{"formula": "unpassivated Ir(111) surface", "case": "reaction Ti(NMe2)4 → Ti(NMe2)3* + NMe2* (dissociative adsorption), in-plane supercell area 1.02 nm²", "xc": "r²SCAN+rVV10", "remark": "not checked against measurements", "adsorption energy prior to reaction, negative for binding [eV]": -3.65, "energy of the product relative to the separated reactants [eV]": -3.46, "reaction energy ΔE, separated reactants → product, at the most favorable site found [eV]": -3.97}
{"formula": "otherwise H-covered 3C-SiC(001)-2×1", "case": "reaction SiCl2(g) → SiCl2* (addition to dangling bonds; one Si atom bonds to the bare site) at a bare Si atom, a neighbouring Si bears H, 1.52 nm² cell", "xc": "rev-vdW-DF2//r²SCAN+rVV10", "remark": "not checked against measurements", "adsorption energy prior to reaction, negative for binding [eV]": -0.38, "energy of the product relative to the separated reactants [eV]": -1.54}
{"formula": "uncovered Ge(100)-p(2×2) with buckled surface dimers", "case": "reaction Ta(NMe2)5 → Ta(NMe2)4* + NMe2* (dissociative adsorption), in-plane supercell area 1.28 nm²", "xc": "r²SCAN+rVV10", "remark": "not checked against measurements", "adsorption energy prior to reaction, negative for binding [eV]": -1.38, "energy of the product relative to the separated reactants [eV]": -1.91, "reaction energy ΔE, separated reactants → product, at the most favorable site found [eV]": -2.11}
{"formula": "hydroxylated wurtzite ZnO(0001) surface with a bridging OH density of 5.6 nm⁻²", "case": "reaction O-H* + SiH(NMe2)3 → O-SiH(NMe2)2* + HNMe2 (first ligand exchange), in-plane supercell area 1.08 nm²", "xc": "rev-vdW-DF2//r²SCAN+rVV10", "remark": "not checked against measurements; a more strongly bound state lies off this path; the polar slab has an unscreened field", "adsorption energy prior to reaction, negative for binding [eV]": -0.95}
{"formula": "(100) HfF4", "case": "ligand transfer F* + TiCl4 → Cl* + TiFCl3, which hands Cl to a top Hf atom (originally bonded to 6 F; already with 1 Cl in place of as many F), 1.52 nm² slab cell", "xc": "r²SCAN+rVV10", "remark": "not checked against measurements", "pre-reaction adsorption energy, negative for a bound state [eV]": -0.93, "ΔE_r from isolated reactants to desorbed products [eV]": 0.28, "energy change from the separated reactants to the products as adsorbed, desorption not included [eV]": -0.37, "desorption energy of the product molecule [eV]": 0.64}
{"formula": "amorphous Al2O3 with 7.2 F/nm²", "case": "ligand transfer F* + GeCl4 → Cl* + GeFCl3, which hands Cl to a top Al atom (originally bonded to 2 O and 2 F), 1.11 nm² slab cell", "xc": "HSE06-D3(BJ)//r²SCAN+rVV10", "remark": "not checked against measurements; one patch of a glass that a learned potential made; the surface is metastable, as it has a lower form", "pre-reaction adsorption energy, negative for a bound state [eV]": -0.72, "ΔE_r from isolated reactants to desorbed products [eV]": 0.30, "energy change from the separated reactants to the products as adsorbed, desorption not included [eV]": -0.14, "desorption energy of the product molecule [eV]": 0.44}
{"formula": "H-terminated Si(100)-(2×1) (one H per dimer atom)", "case": "etch step (*Si)2(*SiH)Si(OCH3) + HCl(g) → (*Si)2SiCl(OCH3) + *SiH2 (HCl breaking the Si-Si dimer bond), A_cell = 1.18 nm²", "xc": "rev-vdW-DF2//r²SCAN+rVV10", "remark": "not checked against measurements", "pre-reaction adsorption energy (negative = favorable) [eV]": -0.37, "E(product) − E(separated reactants) [eV]": -0.94}
{"formula": "clean GaP(001)-2×4 with heterodimers", "case": "reaction H2S(g) → SH* + H* (dissociative adsorption; SH goes to the Ga atom and H to the P atom) at the two atoms of one dimer (bare Ga and bare P), A_cell = 2.36 nm²", "xc": "HSE06-D3(BJ)//r²SCAN+rVV10", "remark": "not checked against measurements", "adsorption energy prior to reaction (negative values indicate binding) [eV]": -0.61, "energy of reaction from isolated reactants to product [eV]": -1.35}
{"formula": "(100) LiF", "case": "ligand transfer F* + Al(C2H5)3 → C2H5* + AlF(C2H5)2, which hands C2H5 to a top Li atom (originally bonded to 5 F), 1.18 nm² slab cell", "xc": "ωB97M-V//r²SCAN+rVV10", "remark": "not checked against measurements", "pre-reaction adsorption energy, negative for a bound state [eV]": -1.18, "ΔE_r from isolated reactants to desorbed products [eV]": 1.58, "energy change from the separated reactants to the products as adsorbed, desorption not included [eV]": 0.78, "desorption energy of the product molecule [eV]": 0.80}
{"formula": "α-AlF3(01-12) at its sixfold site", "case": "ligand transfer F* + Ga(CH3)3 → CH3* + GaF(CH3)2, which hands CH3 to a top Al atom (originally bonded to 6 F), 1.92 nm² cell", "xc": "RPBE//r²SCAN+rVV10", "remark": "not checked against measurements", "pre-reaction adsorption energy, negative for a bound state [eV]": -0.21, "ΔE_r from isolated reactants to desorbed products [eV]": 0.70, "energy change from the separated reactants to the products as adsorbed, desorption not included [eV]": -0.44, "desorption energy of the product molecule [eV]": 1.14}
{"formula": "α-cristobalite SiO2(101) with 4.9 single silanols per nm²", "case": "reaction O-Cu(acac)* + H2 → O-CuH* + Hacac (co-reactant's ligand exchange; following O-H* + Cu(acac)2 → O-Cu(acac)* + Hacac; the grafted Cu is bonded to one O of the surface), 1.63 nm² cell", "xc": "ωB97M-V//r²SCAN+rVV10", "remark": "not checked against measurements", "adsorption energy prior to reaction, negative for binding [eV]": -0.11, "reaction energy after desorption of the gaseous product, relative to the separated reactants [eV]": 1.53, "E_rxn with the gaseous product still adsorbed, relative to the separated reactants [eV]": 0.41, "desorption energy E_des (gaseous product) [eV]": 1.12}
{"formula": "bare amorphous InGaZnO4", "case": "etch step CHF3(g) → CHF2 (on 1 O) + F (on 1 Ga), with the surface's O-Ga parted (CHF3 breaking its C-F bond), 1.16 nm² cell", "xc": "rev-vdW-DF2//r²SCAN+rVV10", "remark": "not checked against measurements; one patch of a glass that a learned potential made", "pre-reaction adsorption energy, negative for a bound state [eV]": -0.54, "E(product) − E(separated reactants) [eV]": -1.66}
{"formula": "Si0.5Ge0.5(100)-(2×1), with one H on each dimer atom", "case": "etch step (*Ge)2(*SiH)Ge• + CCl4(g) → (*Ge)2(*SiH)GeCl + CCl3(g) (the dangling bond taking Cl from CCl4), 1.22 nm² cell", "xc": "HSE06-D3(BJ)//r²SCAN+rVV10 with a ωB97M-V cluster correction", "remark": "not checked against measurements; one random arrangement of the alloy", "pre-reaction adsorption energy (negative = favorable) [eV]": -0.30, "relative energy of the separated products (separated reactants = 0) [eV]": -0.83, "energy of reaction from infinitely separated reactants to surface-bound products prior to desorption [eV]": -1.11, "desorption energy E_des of the volatile product [eV]": 0.27}
{"formula": "unpassivated Ru(0001) surface", "case": "reaction CoCp2 → Co(C5H5)* + C5H5* (dissociative adsorption), in-plane supercell area 1.01 nm²", "xc": "rev-vdW-DF2//r²SCAN+rVV10", "remark": "not checked against measurements", "adsorption energy prior to reaction, negative for binding [eV]": -1.66, "reaction energy ΔE, separated reactants → product, at the most favorable site found [eV]": -4.06}
{"formula": "(2×1) phase of H-covered Ge(001)", "case": "reaction GaCl3(g) + H* → GaCl2* + HCl(g) (exchange with a surface group; the two bonds swap partners) at a surface Sn atom next to Ge, in-plane supercell area 2.56 nm²", "xc": "RPBE//r²SCAN+rVV10", "remark": "not checked against measurements", "adsorption energy prior to reaction, negative for binding [eV]": 0.00, "reaction energy after desorption of the gaseous product, relative to the separated reactants [eV]": 0.05, "E_rxn with the gaseous product still adsorbed, relative to the separated reactants [eV]": 0.11, "desorption energy E_des (gaseous product) [eV]": -0.06}
{"formula": "NH2/NH-terminated β-Si3N4(0001) (6.0 NH2/nm², 6.0 NH/nm²)", "case": "etch step (*N)2(*NH)Si(SH) + HCl(g) → (*N)2(*NH)SiCl + H2S(g) (HCl replacing SH), A_cell = 1.50 nm²", "xc": "HSE06-D3(BJ)//r²SCAN+rVV10 with a ωB97M-V cluster correction", "remark": "not checked against measurements; a proton is already shared or passed in the adsorbed state", "pre-reaction adsorption energy (negative = favorable) [eV]": -0.88}